At the RPBE + harmonic transition-state theory on rescaled r2SCAN geometries and vibrations level, C migration by the interstitial mechanism in Ti (P63/mmc) (in the slowest direction, along [001]) (remark: the same calculation in r2SCAN missed its lab check on diffusivities) shows a log₁₀ D (D in m²/s) at 100 °C of -33.1, a log₁₀ D (D in m²/s) at 400 °C of -20.9, a log₁₀ D (D in m²/s) at 800 °C of -15.3, a diffusion Ea (local Arrhenius slope, 400 °C) of 2.02 eV and a common logarithm of the diffusion frequency factor D₀ in m²/s at 400 °C of -5.8.
At the DFT (r2SCAN) level, a N–Ge defect pair (N_i–Ge_Al) in wurtzite aluminum nitride (lowest-energy configuration for each charge state) (remark: not checked against measurements) shows a minimum principal component of the elastic dipole tensor, charge state +1, Fermi level at the valence band maximum (positive for expansion) of 10.5 eV, an intermediate principal value of the force dipole tensor (elastic dipole, positive for dilation of the crystal) in the +1 charge state, EF at the valence band top of 13.2 eV and a largest principal value of the elastic dipole tensor in charge state +1 with the Fermi level at the VBM (positive for lattice expansion) of 23.5 eV.
According to ωB97M-V//r2SCAN+rVV10, the etch step (*Si)SiCl3 + HCl(g) → *SiH + SiCl4(g) (HCl breaking the last Si-Si back bond; once the site has reacted with 2 Cl2) on (2×1)-reconstructed Si(100) carrying one Cl on every dimer atom (periodic surface cell, 1.18 nm² in area) (remark: not checked against measurements; includes the strain of a crowded layer) has an adsorption energy before reaction (negative if bound) of -0.20 eV and a ΔE (separated reactants → separated products) of -2.77 eV.
At the DFT (r2SCAN) level, 1.56 at.% N-substituted Si (Fd-3m, impurity density 7.7×10²⁰ cm⁻³) (ordered neutral dopants, r2SCAN lattice parameters of the pristine host, site symmetry 3m, spin-orbit coupling neglected) (remark: not checked against measurements; another form is close in energy, and other methods may prefer it; one dopant per cell can't show mixed charge states) shows a ratio of free-carrier concentration in the host bands to dopant concentration of 0.00.